Simulation summary

| formula | space group | system | experiment | theory | remark | result |
|---|---|---|---|---|---|---|
| alpha-cristobalite silicon dioxide | #96 | - | formation enthalpy -215.95 kcal/mol (β-cristobalite, 298 K, low-temperature form, below 523 K) | PBE+D3(BJ) | doubtful: it includes the strain energy of another functional's geometry | ΔE_f -2.82 eV atom⁻¹ |
| Zr3CN2 | #71 | (001) slab, 9.8 Å film | - | DFT-PBE | doubtful: it includes the strain energy of another functional's geometry | surface energy per unit area 2.41 J/m^2 |
| Ti3PtSi4 | Pm | - | - | DFT-PBEsol | - | lattice constant a 4.924 Å; lattice parameter b 3.716 Å; length of lattice vector c 6.329 Å |
| WC-type NbN | P-6m2 | (11-20) surface, 7.4 Å film | - | DFT-PBEsol | - | electronic density of states near the Fermi level (within about 0.2 eV) 0.547 states/eV per atom |
| wurtzite aluminium nitride | #186 | neutral interstitial O (O(i)), 36-atom cell | - | DFT (r2SCAN) | - | maximum host-atom displacement Δr_max 0.555 Å |
| W3VO8 | #8 | - | - | DFT (r2SCAN) | - | calculated band gap E_g 0.00 eV |
| Al6As5Sb | #156 | Ge atom occupying an As lattice site (Ge(As)) (site 2 of 5), 5% Ge | - | RPBE | doubtful: the moment doesn't fit the electron count, so bands are partly filled on this k-mesh | net μ_spin per cell 0.555 μB; largest local spin magnetic moment μ_spin 0.087 μB |
| Si2GeO6 | #5 | - | - | RPBE | - | mixing energy relative to SiO2 and GeO2 in the P3221 structure 12.32 meV per atom |